Simulation summary

an adlayer of CO on Si-terminated Mo5Si3(110), 1.01 nm² cell / rev-vdW-DF2 (remark: not checked against measurements; a forced packing, past saturation) / mean energy of adsorption per adsorbed species at 12.9 nm⁻² (more negative = stronger binding, zero = unbound) -0.77 eV / mean energy of adsorption per adsorbed species at 14.9 nm⁻² (more negative = stronger binding, zero = unbound) -0.61 eV
the gas-phase reaction RuF3 → RuF2 + F / a collision-limit estimate on PBE0-D3(BJ) (remark: not checked against measurements; spin-orbit coupling is treated only roughly) / maximum possible log10 k∞ at 200 °C, k∞ in s⁻¹ -18.7 / maximum possible log10 k∞ at 300 °C, k∞ in s⁻¹ -12.7 / maximum possible log10 k∞ at 400 °C, k∞ in s⁻¹ -8.5
first transition state in the aqueous cleavage of the Ga-O bond of Ga(OH)F(H2O)-OGa(OH)2(H2O) (a cluster model of Ga2O3) by H2O2 (keeping its O-O bond), 3 further explicit waters, etchant at 1 mol/L, a path on which the metal first binds the new group; at this point: Ga-O forms / ωB97M-V/SMD//B3LYP-D4 / WBI of the Ga–O bond to the leaving group 0.54 / IAO net charge q(Ga) of the central atom 1.45 e / partial charge on the leaving oxygen from intrinsic atomic orbital analysis -0.83 e / Wiberg bond order of the Ga–O bond being formed 0.04
clean Si(111)-2×2 with adatoms, band of the symmetric Si-H stretch of SiH3 bonded to Si (one mode per cell) at the reacting site after the step Si2H6(g) → Si2H5* + H* (at an adatom and the nearest rest atom (bare Si and bare Si)), 1.5 nm² cell / PBEsol (remark: the product may have lower forms) / mean length of the bonds involved in the stretch 1.500 Å
wurtzite GaN [P63mc], Sb on N's site, net spin 1 μB at charge +1 and 0 μB at charge 0 / r2SCAN (remark: such energies were too low in their lab check) / classical (Franck-Condon) emission energy for radiative electron capture at charge +1 1.36 eV / Franck-Condon photoionization energy for electron release from charge 0 2.20 eV / vertical luminescence energy for valence-band hole capture, initial defect charge 0 0.16 eV / vertical valence-band-to-defect transition energy, initial charge +1 1.00 eV
the reaction BHF* → BH* + F* on Mo(111) / RPBE//rev-vdW-DF2 (remark: not checked against measurements) / reaction energy relative to isolated adsorbed species, without coadsorbate interactions -0.51 eV
clean (010) face of orthorhombic NiSi (Pnma, shortest axis b), Si atom (in H7NSi3; bonded to 2 H and N, and to Ni of the surface) of reacted trisilylamine (split into H7NSi3 (on Ni and Si), H (on Si) and H (on Ni)), coverage 0.89 per nm² / r2SCAN on r2SCAN+rVV10 geometries (remark: the thin slab distorts; the surface is metastable, as it has a lower form; other products may be lower) / Bader charge on Si in the ground state 2.22 e / q<sub>Bader</sub>(Si) with the core hole (hole charge included) 1.37 e / increase in the adsorbate's Bader electron population with the core hole (an overestimate of the charge transfer) 1.15
amorphous InGaZnO<sub>4</sub> with a low mass density of 5.24 g cm⁻³, Ga atom (neighbours O at 1.82, 1.82 and 1.83 Å; H at 1.63 Å; nearest metal Zn at 2.66 Å; 1.63 Å from the defect) at interstitial H (charge -1; as H on metal; nearest metals Ga at 1.6 Å, Zn at 1.7 Å, In at 3.3 Å, Ga at 3.4 Å and In at 3.4 Å) / r2SCAN ΔSCF (remark: not checked against measurements; a learned potential made the glass; usually not the lowest form at this charge; without the cell's charged background, about 0.2 eV higher per unit of positive charge) / Ga 2p core-level binding energy shift relative to the Ga average in the defect-free film -0.04 eV
amorphous HfO<sub>2</sub> with 6.7 OH/nm², reaction MoCl5 → MoCl4* + Cl* at a full inhibitor layer of acetylacetone (enol) (bound by Hacac + OH* → C5H7O2* + H2O; 3.3 per nm²), less one molecule per cell,, 1.19 nm² cell, gas at 10 Pa / transition-state theory on HSE06-D3(BJ)//r2SCAN+rVV10 (remark: not checked against measurements; from a constrained structure, not a true saddle; its electronic state is in doubt; one patch of a glass that a learned potential made; other bonds change too; the product can fall back, so it assumes a further step that takes 1 s; the top may be a constrained point on the way into the layer; with estimated vibrations) / base-10 logarithm of the per-site net rate in s⁻¹ at 250 °C, assuming no competing reactions 1.7 / base-10 logarithm of the per-site net rate in s⁻¹ at 400 °C, assuming no competing reactions 1.1 / base-10 logarithm of the per-site net rate in s⁻¹ at 550 °C, assuming no competing reactions -1.1
SiCl4 adsorbed on Ir(111), with a quarter layer of O in fcc hollows (2×2), coverage 0.98 per nm², intact / rev-vdW-DF2 (remark: not checked against measurements; at best metastable, as a reacted form is lower in r2SCAN+rVV10) / adsorption energy (negative if bound) -0.51 eV
SiF(CH<sub>3</sub>)<sub>3</sub>* → Si(CH<sub>3</sub>)<sub>3</sub>* + F* on Ru(0001) / harmonic transition-state theory on r2SCAN+rVV10//rev-vdW-DF2 (remark: the same calculation in rev-vdW-DF2 missed its lab check on barriers; a lower path, on which other bonds change too, may exist; only an estimate, as no saddle converged) / log10(k<sub>1</sub>/s⁻¹), forward step, T = 200 °C 1.4 / log10(k<sub>1</sub>/s⁻¹), forward step, T = 300 °C 3.3 / log10(k<sub>1</sub>/s⁻¹), forward step, T = 400 °C 4.6 / log10 of the reverse reaction rate per site in s⁻¹ at unit coverages and 300 °C 4.9 / log₁₀ of the surface reaction probability per collision from the gas phase at 300 °C -7.0
hydroxylated α-Al<sub>2</sub>O<sub>3</sub>(0001) surface with 15.3 bridging OH groups per nm², surface O atom (bonded to 2 Al, and to Si of the adsorbate; accepting an H bond from O; level with the adsorbate-free surface's top heavy atom) beside the adsorbed product of the step O-H* + Si2Cl6 → O-Si(SiCl3)Cl2* + HCl (SiCl3 = trichlorosilyl), coverage 0.73 per nm² / HSE06 ΔSCF on r2SCAN+rVV10 geometries (remark: its lab check passed, but had no case like this; the product may have lower forms) / O 1s core ionization energy (relative to the vacuum level of the surface with no adsorbate, calibrated using one experimental peak) 534.44 eV / XPS chemical shift of O 1s from the substrate component 0.29 eV
Hf<sub>0.5</sub>Zr<sub>0.5</sub>O<sub>2</sub>:Y (Pca2₁, 12.5% cation-site substitution, 3.12% of O sites vacant for charge balance), (111) film at -2% biaxial strain, one quasi-random Hf14Zr14Y4O62 cell / r2SCAN+rVV10 / Bader charge of Y (average) 2.24 e / Bader charge of Hf (average) 2.72 e / Bader charge of Zr (average) 2.68 e / Bader charge of O (average) -1.36 e
2×1 reconstruction of Ge(100) with one H at each end of every dimer, ordered monolayer of the alkene C4H8 (Ge-H* + R-CH=CH2 → Ge-CH2CH2R*, R = ethyl), 3.13 molecules per nm², 1 per cell / r2SCAN+rVV10 on rev-vdW-DF2 geometries (remark: not checked against measurements) / monolayer formation energy per molecule from the uncoated substrate and the vapor (negative values favorable) -1.60 eV
gaseous SnMe2(tBu)⁺, singlet, cation of: (tert-butyl)dimethyltin / ωB97X-D3(BJ) / shortest distance from the central tin atom to a ligand carbon atom 2.103 Å / maximum Sn–C distance (central atom to ligand) 2.135 Å / smallest angle between two Sn–C bonds at the same Sn atom 117 ° / largest carbon–tin–carbon bond angle 122 °
amorphous InGaZnO_x (In/Ga/Zn molar ratio 1/3/2), H atom (neighbours Ga at 1.64 Å (which has 3 O), Ga at 1.97 Å (3 O); nearest O at 2.78 and 2.81 Å) at an O vacancy holding one H (charge 0; as H on metal; the missing O was bonded to 3 Ga; nearest metals Ga at 1.8 Å, Ga at 1.8 Å, Ga at 2.0 Å, Ga at 3.5 Å and Zn at 3.5 Å) / HSE06 on r2SCAN geometries (remark: not checked against measurements; a learned potential made the glass; it may ionize in a larger cell; this form is never the stable one in HSE06) / isotropic part of the ¹H hyperfine tensor 78 MHz / principal ¹H hyperfine coupling constant of least magnitude 64.0 MHz / principal value of A(¹H) with the second-largest magnitude 65.0 MHz / ¹H HFCC (largest-magnitude principal component) 105 MHz
intermediate in the aqueous cleavage of the Si-N bond of Si(OSi(OH)3)(OH)2-NHSiH3 (a cluster model of nitride with silica on it) by H3PO4, 3 further explicit waters, etchant at 1 mol/L, associative path; at this point: adduct / B3LYP-D4/C-PCM / internuclear distance of the scissile Si–N bond to the leaving group 1.991 Å
elementary step AlH(CH<sub>3</sub>)<sub>2</sub>Cl* → AlH(CH<sub>3</sub>)<sub>2</sub>* + Cl* at the Al/Ir-terminated (110) surface of IrAl / rev-vdW-DF2 / Al-Cl bond length in the transition state (breaking bond) 2.97 Å / magnitude of the imaginary frequency at the transition state in the rigid-slab approximation 60 cm-1 / net atomic Bader charges summed over the adsorbate in the transition state 0.21 e / E<sub>ZPE</sub>(TS) − E<sub>ZPE</sub>(IS) -0.02 eV
Re-doped Janus 2H-MoSSe monolayer, Re on the Mo sublattice, free-standing / rev-vdW-DF2 / preferred charge state when the Fermi level lies at the middle of the band gap 1 e
gas-phase oxidative addition Ru(C2H5)Cp(CO) + CH3OH → RuH(C2H5)(CH3O)Cp(CO) / ωB97X-D3(BJ) (remark: a species has a lower, rearranged form) / charge on the ruthenium centre in the product by Hirshfeld partitioning 0.43 e
gaseous WO2Cl2, 10 Pa in 100 Pa of N2 / ωB97M(2)//PBE0-D3(BJ) (remark: not checked against measurements) / log10 of the equilibrium fraction of formula units present as monomers at 100 °C 0.0 / log10 of the equilibrium fraction of formula units present as monomers at 200 °C 0.0 / log10 of the equilibrium fraction of formula units present as monomers at 300 °C 0.0 / log10 of the equilibrium fraction of formula units present as monomers at 400 °C 0.0
zinc-blende GaAs [F-43m], Ir on Ga's site / HSE06 (remark: spin-orbit coupling matters here, and is left out; less sure for a partly filled d or f shell; a charge may not be stable) / double donor level (+2/+1) above E<sub>v</sub> 0.03 eV / double donor level (+2/+1) below E<sub>c</sub> 1.33 eV
neutral Ge–Si bond hydrolysis in GeHF<sub>2</sub>–SiH<sub>3</sub> (SiGe cluster model) in water, 3 further explicit waters, in pure water, associative path / LC-ωPBE-D3(BJ)/SMD//B3LYP-D4 (remark: this method missed its lab check; ωB97M-V's barriers for Ge and SiGe are far above those from measured etch rates) / maximum Gibbs energy rise from the reactants or any minimum to a later transition state at 25 °C 172.8 kJ/mol / per-bond log10 TST rate (rate in s⁻¹) in water alone at T = 25 °C -17.5
amorphous InGaZnO_x (In/Ga/Zn molar ratio 3/2/1), O atom (bonded to 2 In and 1 Ga; to 2 In, 1 Ga and 1 Zn without the defect; 2.56 Å from the defect) at interstitial H (charge -1; as H on metal; nearest metals Ga at 1.8 Å, In at 2.0 Å, Zn at 2.4 Å, In at 2.5 Å and Ga at 2.8 Å) / r2SCAN (remark: not checked against measurements; a learned potential made the glass; usually not the lowest form at this charge; includes a lasting rearrangement of the glass; without the cell's charged background, about 0.2 eV higher per unit of positive charge; with the core hole its sign may differ) / initial-state contribution to the O 1s binding energy shift from the average over O atoms in the defect-free film -0.27 eV / O 1s binding energy shift without final-state effects, relative to the same atom in the absence of the defect 0.11 eV